orthorhombic GeSe2Sn (space group Pmc21), neutral V_Ge center, Ge-rich
functional: r2SCAN+rVV10
energy of formation: 1.35 eV

monoclinic Cu2In2MgS5 (space group Cm), neutral V_Cu center, Cu-rich
functional: r2SCAN
energy of formation: 0.36 eV